Simulation summary

| crystal | space group | system | theory | remark | result |
|---|---|---|---|---|---|
| Zr4ZnIn | C2/m | - | r2SCAN meta-GGA | - | lattice constant a 10.67 Å; lattice constant b 3.816 Å; lattice constant c 6.638 Å; density 7.040 g/cm³; mean distance to the nearest neighbour 2.972 Å; β of the conventional cell 108.0 ° |
| Hf2Zr2VS10 | P3m1 | As substituting for S (site 2 of 10), 1 in 30 | MACE-MPA-0+D3(BJ) (machine-learned potential) | - | substitution energy 2.1 eV |
| anti-CdCl2-type diyttrium carbide | - | (11-20) facet, 7.1 Å thick film | DFT-LDA | - | surface energy 1.4 J/m² |
| CaO (quicklime) | - | germanium substitutional on oxygen (Ge_O), substitution level 1/27 | r2SCAN meta-GGA | doubtful | largest spin moment on one atom 0.850 μB |
| H4MnO2Cl2 | C2/m | neutral copper interstitial (Cu_i), vs. pure elements, 36 atoms/cell | DFT-LDA | not the ground state; doubtful: it includes the strain energy of another functional's geometry | defect formation energy 2.9 eV |
| Pd5Sn | R32 | (10-10) surface, 4.2 Å film | DFT (PBEsol) | - | density of states within about 0.2 eV of the Fermi level 1.284 states/eV per atom |
| Ag2Al2SSe3 | C2 | - | MACE-MPA-0 (machine-learned potential) | - | shear modulus (Hill average) 16.44 GPa; Young's modulus (Hill average) 44.60 GPa; Poisson's ratio (Hill average) 0.356; longitudinal speed of sound in a polycrystal 4.018 km/s; transverse speed of sound in a polycrystal 1.897 km/s; elastic Debye temperature 218.9 K |
| WMnFeAl | F-43m | - | PBEsol+SOC | - | density of states within about 0.2 eV of the Fermi level 0.255 states/eV per atom |
| TiWSi | Pnma | - | r²SCAN-L | - | density of states within about 0.4 eV of the Fermi level 0.463 states/eV per atom |
| W2Co3Ni3 | R32 | (10-10) facet, 3.9 Å thick film | PBEsol+DMFT | - | largest lasting moment of a d shell in the paramagnet 1.085 μB; largest instantaneous moment of a d shell 1.694 μB; mass enhancement of the quasiparticles 2.176 |
| NaCrSe2 | R3m | (11-20) facet, 3.7 Å thick film | r²SCAN+SOC | - | work function 4.3 eV |
| Y3FeAl3Si2 | P-62m | nickel substitutional on silicon (Ni_Si), substitution level 1/6 | r2SCAN meta-GGA | - | density of states within about 0.4 eV of the Fermi level 0.558 states/eV per atom |